1. InAl2Sb3 (P3m1, trigonal): GGA-PBE volume 32 Å³ per atom